Computed values

Q: What does r2SCAN+SOC give for tetragonal Sc5RhPd4(110) (space group No. 123) (9.2 Å slab) (remark: doubtful: it includes the strain energy of another functional's geometry)?
A: The surface energy γ is 1.35 J/m².

Task: estimate the PET-OMAD-S (machine-learned potential) result for a substitutional Lu impurity at the Pd site in delta-Pd2Al3 (space group No. 164) (sublattice concentration 1/12).
Answer: substitution energy E_sub 3.64 eV

Q: What does r2SCAN+D3(BJ) give for a substitutional Mg impurity at the Ag site in tetragonal AgHg2BSe4 (space group No. 82) (sublattice concentration 1/4) (remark: doubtful: it includes the strain energy of another functional's geometry)?
A: The substitution energy E_sub is -1.83 eV.

Task: estimate the r2SCAN meta-GGA result for a substitutional Sc impurity at the Sr site in layered perovskite distrontium ruthenate (space group No. 139) (sublattice concentration 1/10).
Answer: N(E) within ~0.4 eV of EF 0.478 states/eV per atom